Computed values

[r2SCAN+rVV10 with HSE06 band edges] Mg₃CdTe₄ (P-43m, no. 215), Sb dopant on a Te site (SbTe), ordered alloy (remark: spin-orbit coupling matters here, and is left out; a charge may not be stable; the host's gap may be too narrow; this method missed its lab check): charge-state transition level (2+/3+) referenced to the VBM = 0.01 eV, charge-state transition level (2+/3+) under the CBM = 2.74 eV, charge-state transition level (+/2+) referenced to the VBM = 0.20 eV, charge-state transition level (+/2+) under the CBM = 2.55 eV, charge-state transition level (0/+) referenced to the VBM = 0.36 eV, charge-state transition level (0/+) under the CBM = 2.39 eV